| Crystal | Symmetry | Theory | E_form [eV per atom] |
|---|---|---|---|
| Ge4Te3Se | R3m | r2SCAN+rVV10 | -0.1 |
| ZnGa5Ge2N8 | P-42m | DFT-r2SCAN | -0.4 |
| Zr4Nb4Ni | I4/mmm | DFT-r2SCAN | 0.0 |
| Sc5As4Se | Immm | DFT-r2SCAN | -1.7 |
| CaSn2O4 | Imma | r2SCAN+rVV10 | -2.1 |
| Sc3PtAu2Si2Sb | Imm2 | DFT-r2SCAN | -0.9 |
| Hf4Si3AsTe4 | P21/m | DFT-r2SCAN | -0.8 |
| Sc2SbTe | P4/mmm | r2SCAN+rVV10 | -1.2 |
| Os2TaAl | Fm-3m | DFT-r2SCAN | -0.7 |
| In3HfO6 | R-3 | DFT-r2SCAN | -2.2 |
| SOF2 | Cm | HSE06+D3 | -1.6 |
| K2NaSbSe2S2 | Fmm2 | r2SCAN+rVV10 | -1.0 |
| Cs2SnTe3 | P-1 | DFT-HSE06 | -0.8 |
| La3Re5O22 | R-3 | r2SCAN0 | -2.1 |
| MoRe3Os4 | Pmm2 | DFT-r2SCAN | -0.1 |
| Nd2PdSi3 | P6/mmm | DFT-r2SCAN | -1.0 |